- tin dioxide (Pbcn), (110) surface: r²SCAN+rVV10 surface energy σ 1.64 J/m2
- BaTiN2 (P4/nmm): DFT-r2SCAN crystal density 5.54 g cm⁻³, energy relative to the most stable decomposition products -117 meV atom⁻¹, energy of cohesion 5.59 eV per atom
- Bi4Cs2O11 (C2/m): DFT-r2SCAN magnetic moment per atom 0.00 μ_B/atom
- thorium oxysulfide (P2_13): r²SCAN+rVV10 magnetic moment per atom 0.00 μ_B/atom
- ScZrN2 (R-3m): DFT-r2SCAN crystal density 5.82 g cm⁻³, energy relative to the most stable decomposition products 11 meV atom⁻¹, energy of cohesion 6.92 eV per atom, electronic DOS g(E_F) 0.24 per eV per atom
- Ti3InGa2 (Pmma): DFT-r2SCAN elastic shear modulus 71 GPa, modulus of elasticity 177 GPa
- gallium arsenide: derived from HSE06, and from the study of doping limits (r²SCAN, against HSE06's band edges) energy span from the hole-doping limit to the electron-doping limit 2.61 eV
- Zn2SbN3 (Imm2): r²SCAN+rVV10 crystal density 6.38 g cm⁻³, energy relative to the most stable decomposition products 44 meV atom⁻¹, energy of cohesion 3.44 eV per atom
- O15Sr5Ti4 (C2/m): r²SCAN+U Wulff-shape surface energy Σγ_hkl A_hkl/ΣA_hkl 0.85 J/m2, proportion of the equilibrium particle surface occupied by the dominant facet type 50 %, equilibrium morphology flatness 1.9, Wulff shape elongation 1.04, equilibrium morphology sphericity 0.82, formation energy at a particle size of 5 nm -3.019 eV per atom
- Ac2CuGa3 (P6/mmm), (10-11) surface: DFT-r2SCAN work function Φ 3.04 eV
- Ag3Al2Mg7Te12 (I-42m): DFT-r2SCAN crystal density 4.41 g cm⁻³, energy relative to the most stable decomposition products 40 meV atom⁻¹, energy of cohesion 3.02 eV per atom, electronic DOS g(E_F) 0.45 per eV per atom
- TaBO4 (I41/amd), interstitial F: the study of a defect (r²SCAN, against HSE06's band edges) defect formation enthalpy at mid-gap E_F under the growth conditions most favourable to the defect 4.32 eV, formation energy of interstitial F at mid-gap, referenced to elemental F 1.81 eV
- Zn7PtTa16O48 (C2/m): r²SCANh magnetic moment per atom 0.00 μ_B/atom
- AlPt8 (C2/m), (311) surface: DFT-r2SCAN work function Φ 5.53 eV
- Li12HgCd5S12 (Cmm2): DFT-r2SCAN ε_∞ (r2SCAN) 4.68
- Ag3TaTe4 (P-43m), H in an interstitial position (H_i): the study of a defect in HSE06 (with r²SCAN+rVV10's lattice and size correction) depth of the defect donor level from the conduction band edge (HSE06 hybrid functional) 1.38 eV, E_A − E_VBM of the defect (HSE06) 0.68 eV, HSE06 trap depth of the deepest defect level, relative to the nearest band edge 0.68 eV, HSE06 ΔE_form(H_i, q = +1) at the top of the valence band with the chemical potential taken from H2 gas 1.58 eV